K<sub>4</sub>Er(P<sub>3</sub>O<sub>9</sub>)<sub>2</sub>Cl·3H<sub>2</sub>O in P6<sub>3</sub>/m, hexagonal by DFT (r2SCAN) -> mean electron mass 0.55 m_e